DFT results

formula	space group	theory	result
hexagonal CNa2O3	-	DFT (r2SCAN)	computed band gap 3.80 eV
rhombohedral Al2O6SrTi	R32	DFT (PBEsol)	computed smallest direct gap 1.956 eV